r2SCAN, with a whole hole predicts that Cu6CoO8Cl in Fm-3m (remark: may be 1 to 2 eV off in a magnet with no gap) has a position of the first O K-edge XANES peak (full core hole) of 529.61 eV, a position of the first maximum in the first derivative of the full-core-hole O K-edge XAS spectrum of 528.9 eV and a photon energy of the most intense O 1s NEXAFS resonance with a full core hole of 536.1 eV.